DFT results

Crystal  Space group  System  Method  Remark  Total energy with respect to the P4mm structure [meV/atom]
ScBiO₃  R3m  -  MACE-MPA-0 (machine-learned potential)  -  -61.44
BiAgO₂  R3̄m  -  MACE-MPA-0 (machine-learned potential)  -  -184.2
WTeO₆  R3̄  -  DFT-PBEsol  -  -41.02
cubic PbTiO3  Pm-3m  started as Pm-3m  DFT-PBE  -  43.82
FeNi  P4mm  started as Cmm2  optB88-vdW  doubtful: it includes the strain energy of another functional's geometry  -1.00
cubic SrTiO3  Pm-3m  started as Pmmm  DFT-r2SCAN  doubtful: it includes the strain energy of another functional's geometry  0.07
InCuO₂  Pna2₁  -  SevenNet-l3i5 (machine-learned potential)  -  -171.3
TiBi₂ZnO₆  P4/mmm  -  SevenNet-0 (machine-learned potential)  -  212.2
KNbO3  Pm-3m  -  DFT-PBE  -  11.50
BiNaO₂  P2₁/m  -  DFT-PBEsol  doubtful: it includes the strain energy of another functional's geometry  -41.08
rhombohedral TiBaO₃  -  -  DFT-PBEsol  -  -1.34
InAg  Pm3̄m  -  MACE-MPA-0 (machine-learned potential)  -  12.28
Pb2SnTiO6  P4mm  started as Cm  DFT-r2SCAN  -  0.00
TiSnBa₂O₆  Fm3̄m  -  DFT-r2SCAN  -  -0.90
NbTaK₂O₆  P4/mmm  -  DFT-PBEsol  -  1.28
CuPt-ordered InAs₀.₅Sb₀.₅  -  -  TPSS  doubtful: it includes the strain energy of another functional's geometry  -116.7